Simulation summary

α-cristobalite SiO2(101) with 4.9 single silanols per nm², surface O atom (bonded to Si, and to In of the adsorbate; 0.1 Å above the adsorbate-free surface's top heavy atom; one of 2 alike) beside reacted In(NMe2)3 (turned into C6H20InN3 (with H2 from the slab, on O)), coverage 0.61 per nm² / HSE06 ΔSCF on r²SCAN+rVV10 geometries (remark: its lab check passed, but had no case like this; other products may be lower) / O 1s XPS peak position on a binding-energy scale zeroed at the adsorbate-free surface's vacuum level and calibrated with one measured line: 535.99 eV / O 1s binding energy shift relative to the substrate peak: -1.97 eV